When Sb<sub>4</sub>SiSe<sub>8</sub> (F-43m) is calculated with MN15-L, the median optical transition energy E<sub>med</sub> is 3.611 eV. When Ge<sub>4</sub>SeTe<sub>2</sub>S (Cm) is calculated with GW (G0W0@HSE06) (remark: doubtful), the median optical transition energy E<sub>med</sub> is 1.602 eV. We ran GGA-PBEsol on Ca<sub>2</sub>Pb<sub>4</sub>Te<sub>2</sub>Se<sub>3</sub>S (Pmmm) and found that its median optical transition energy E<sub>med</sub> is 2.878 eV and its formation energy referenced to the Pmmm phases of Ca<sub>2</sub>Pb<sub>4</sub>Te<sub>3</sub>Se<sub>3</sub> and Ca<sub>2</sub>Pb<sub>4</sub>Se<sub>3</sub>S<sub>3</sub> is 3.204 meV/atom. We ran HSE on YBi<sub>3</sub>Mo<sub>4</sub>N<sub>12</sub> (C2) and found that its median optical transition energy E<sub>med</sub> is 4.928 eV. We ran r²SCAN on ordered Si<sub>0.5</sub>Ge<sub>0.5</sub>O<sub>2</sub> (I-4) and found that its median optical transition energy E<sub>med</sub> is 12.52 eV and its formation energy referenced to the I-42d phases of SiO<sub>2</sub> and GeO<sub>2</sub> is 12.45 meV/atom. When SnPb<sub>5</sub>S<sub>3</sub>Te<sub>2</sub>Se (Cm) is calculated with r²SCAN, the median optical transition energy E<sub>med</sub> is 2.760 eV and the formation energy referenced to the Cm phases of SnPb<sub>5</sub>S<sub>3</sub>Te<sub>3</sub> and SnPb<sub>5</sub>S<sub>3</sub>Se<sub>3</sub> is -2.886 meV/atom. When SrCaGe4O10 (P1) is calculated with TASK, the median optical transition energy E<sub>med</sub> is 12.31 eV. We ran mBJ on tetragonal perovskite SnTiO<sub>3</sub> and found that its median optical transition energy E<sub>med</sub> is 6.619 eV. We ran r²SCAN on Ag<sub>2</sub>HgSiS<sub>4</sub> (Pmn2<sub>1</sub>) and found that its median optical transition energy E<sub>med</sub> is 5.568 eV. When ZrTiSi<sub>2</sub>O<sub>8</sub> (I-4m2) is calculated with HSE, the median optical transition energy E<sub>med</sub> is 10.15 eV. When MgTeMoO<sub>6</sub> (P2<sub>1</sub>2<sub>1</sub>2) is calculated with SOGGA11, the median optical transition energy E<sub>med</sub> is 6.904 eV. We ran r²SCAN on Ag<sub>2</sub>Al<sub>2</sub>SSe<sub>3</sub> (C2) and found that its median optical transition energy E<sub>med</sub> is 6.081 eV. We ran rev-vdW-DF2 on HfSn2S6 (C2/m) and found that its median optical transition energy E<sub>med</sub> is 4.600 eV. We ran GGA-PBEsol on Au<sub>4</sub>SiGeO<sub>6</sub> (P1) and found that its median optical transition energy E<sub>med</sub> is 5.113 eV and its formation energy referenced to the Cc phases of Au<sub>2</sub>GeO<sub>3</sub> and Au<sub>2</sub>SiO<sub>3</sub> is 2.594 meV/atom. We ran HSE on lutetium niobate (I4<sub>1</sub>/amd) and found that its median optical transition energy E<sub>med</sub> is 10.39 eV. When Ag3TeSeS2F (Cm) is calculated with HSE, the median optical transition energy E<sub>med</sub> is 6.220 eV.